{"compound": "Hf-Zr-Ag compound HfZr4Ag", "space_group": "No. 123", "system": "point defect Vac_Zr^0 (next to 4 Ag and 8 Zr), 24-atom cell", "method": "HSE", "density of electronic states g(E) within roughly 0.4 eV on either side of the Fermi level [states/eV per atom]": 0.919}
{"compound": "lithium silver thallium chloride Li2AgTlCl6", "space_group": "No. 146", "system": "point defect Ti_Tl, 1 in 4", "method": "HSE", "remark": "doubtful: a missing or small moment may come from starting with too little spin, or none", "substitution energy E_sub [eV]": -3.76}
{"compound": "rubidium calcium thorium selenide Rb2CaThSe4", "space_group": "No. 10", "method": "GGA-PBEsol", "lattice constant a [Å]": 7.401, "unit-cell parameter b [Å]": 4.338, "lattice constant c [Å]": 8.231}
{"compound": "Zr5MoRh4", "space_group": "P4/mmm", "system": "(110) surface, 4.7 Å film", "method": "rMS-RPBEl", "remark": "doubtful: it includes the strain energy of another functional's geometry", "surface energy γ [J/m2]": 1.63}